Computed values

Task: estimate the r2SCAN+D3(BJ) result for Sb2Se2Te (R-3m) (fixed Ga2Se2Te cell).
Answer: average nearest-neighbor distance 2.771 angstrom and average Sb-site bond length (3 nearest neighbors) 2.712 angstrom